Relaxed structures from a DFT study of a free-standing 1.39 nm thick (111) film of TiAl (P4/mmm); indices of the four-atom cell, 6 atomic layers

They can include metastable forms, forms that only their symmetry keeps from distorting, and reference structures, such as a clean host or a free molecule. Many lattices were held, and may come from another functional.

A film (6 Al and 6 Ti atoms), relaxed in PBEsol:
12
Lattice="2.8119 0 0 0 4.9412 0 0 0 26.6" pbc="T T F"
Al 0 3.534 7.516
Ti 1.406 1.053 7.647
Al 0 0.145 9.851
Ti 1.406 2.612 9.873
Ti 1.406 4.227 12.142
Al 0 1.747 12.161
Al 0 3.335 14.439
Ti 1.406 0.855 14.458
Ti 1.406 2.47 16.727
Al 0 4.936 16.749
Ti 1.406 4.029 18.953
Al 0 1.547 19.084

A film (6 Al and 6 Ti atoms), relaxed in r2SCAN:
12
Lattice="2.8119 0 0 0 4.9412 0 0 0 26.6" pbc="T T F"
Al 0 3.532 7.476
Ti 1.406 1.05 7.581
Al 0 0.151 9.819
Ti 1.406 2.619 9.847
Ti 1.406 4.233 12.132
Al 0 1.752 12.153
Al 0 3.33 14.447
Ti 1.406 0.849 14.468
Ti 1.406 2.463 16.753
Al 0 4.931 16.781
Ti 1.406 4.032 19.019
Al 0 1.55 19.124

A film (6 Al and 6 Ti atoms, net moment 3.1 μB), relaxed in r2SCAN:
12
Lattice="2.8119 0 0 0 4.9412 0 0 0 26.6" pbc="T T F"
Al 0 3.57 7.44
Ti 1.406 1.077 7.599
Al 0 0.125 9.821
Ti 1.406 2.588 9.837
Ti 1.406 4.224 12.135
Al 0 1.743 12.151
Al 0 3.339 14.449
Ti 1.406 0.858 14.464
Al 0 0.015 16.779
Ti 1.406 2.494 16.763
Ti 1.406 4.005 19.001
Al 0 1.512 19.16
